First-principles data

[WC] MgCdSi₂P₄ (I4̄) (remark: doubtful: it includes the strain energy of another functional's geometry): CdSiP₂–MgSiP₂ mixing energy (I4̄2d endmembers as reference) = -2.104 meV/atom